Calculated properties

Task: estimate the r2SCAN meta-GGA result for the (100) surface of Mg2CdAs2 in I41/acd.
Answer: surface energy γ 0.7 J m-2

Q: What does r2SCAN meta-GGA give for Ir<sub>2</sub>GeSiP<sub>2</sub>(101) surface in Pm (remark: may be polar)?
A: The surface energy γ is 1.8 J m-2.

Task: estimate the r2SCAN+rVV10 result for Zn<sub>4</sub>Sb<sub>2</sub>Te<sub>3</sub>(100) surface in P222<sub>1</sub>.
Answer: surface energy γ 0.5 J m-2

Q: What does r2SCAN meta-GGA give for the (0001) surface of PdSi12As6 in R-3?
A: The surface energy γ is 0.2 J m-2.